First-principles data

Calculations on Zr₄PTe₄ in C2/m, #12 with r²SCAN+rVV10 yield a ⟨ε2^inter⟩ (800–2500 nm) of 9.1.
With r²SCAN, we obtain for CrNi₄ in I4/m, #87 (remark: metallic, and in good metals electrons carry most of the heat) a ratio of bulk to shear moduli (K/G) of 1.98, a longitudinal acoustic velocity of 6.17 km/s, a transverse speed of sound of 3.39 km/s, an average elastic wave velocity vm of 3.78 km/s, a Debye temperature of 509 K and a κph,min of 1.5 W/(m K).
Calculations on Mg₃GaN in Pm-3m, #221 with r²SCAN (remark: metallic, and in good metals electrons carry most of the heat) yield an electronic heat conductivity λe at 300 K by the Wiedemann–Franz–Lorenz law of 55 W/(m K), a ratio of bulk to shear moduli (K/G) of 1.37, a longitudinal acoustic velocity of 6.90 km/s, a transverse speed of sound of 4.20 km/s, an average elastic wave velocity vm of 4.64 km/s, a Debye temperature of 554 K and a κph,min of 1.4 W/(m K).
With HSE06, we obtain for RbGeBr₃ (rubidium germanium bromide) in Pna2₁, #33 a calculated band gap Eg of 2.52 eV. In the lab, RbGeBr3 (perovskite) shows a band gap of 2.74 eV.
With r²SCAN, we obtain for Ni5Pt in P4/mmm a real permittivity ε′ at 633 nm of -17 and an imaginary permittivity ε″ at 633 nm of 20.
With r²SCAN+rVV10, we obtain for Cs₂CaCdBi₂ in P-4m2, #115 an n-type DOS effective mass of 0.13 m0, an effective conduction band density of states (300 K) of 1.1e+18 per cm³, a splitting between the lowest and second-lowest conduction bands of 1.10 eV, a hole effective mass mp* of 0.76 m0, a density-of-states mass md* for holes of 1.7 m0 and a NV (300 K) of 5.5e+19 per cm³.
With r²SCAN, we obtain for CeRuGeSi in P21/m a V/N of 19.1 Å3/atom.
Calculations on ordered Ba₁.₅Sr₀.₅Ge in Ibam, #72 with r²SCAN yield a per-atom electron population of the occupied Ba(5p) states of 6.0, a Ba 5p-band center vs. VBM (occupied states) of -14.29 eV, a per-atom electron population of the occupied Ge(4s) states of 1.7, a Ge 4s-band center vs. VBM (occupied states) of -7.26 eV, a per-atom electron population of the occupied Ge(4p) states of 4.3 and a Ge 4p-band center vs. VBM (occupied states) of -1.05 eV.
With r²SCAN, we obtain for Mg2ScSe3 in C2/m a scandium 3d density of states at the Fermi energy per eV per scandium atom of 0.73 and a selenium 4p density of states at the Fermi energy per eV per selenium atom of 0.020.
With r²SCAN, we obtain for RuOF2 in P21/c a mean Bader charge on ruthenium atoms of 1.98 e, a mean Bader charge on oxygen atoms of -0.75 e and a mean Bader charge on fluorine atoms of -0.62 e.
Calculations on EuPtH₆ in R-3m, #166 with r²SCAN yield a Drude plasma frequency of 0.48 eV, a square root of the mean-square Fermi velocity of 1.82 ×10⁵ m/s, a resistivity–mean free path product (ρλ) of 545 ×10⁻¹⁶ Ω m², a minimum plasma energy ħω_p of 0.47 eV, a maximum plasma frequency of 0.49 eV and a figure of merit ρλ along the optimal transport axis of 510 ×10⁻¹⁶ Ω m².
With r²SCAN, we obtain for HfTi in Cmcm a mean Ti spin magnetic moment including the spin polarization it induces of 0.17 μB.